Computed values

Formula & System & Functional & Remark & Zero-point energy E$_{ZP}$ [eV] \\
\hline
gaseous HfCp2F2⁻ & doublet, anion of: bis(cyclopentadienyl)difluorohafnium & ωB97X-D3(BJ) & more diffuse functions might bind the anion more; the ion is at best metastable & 4.640 \\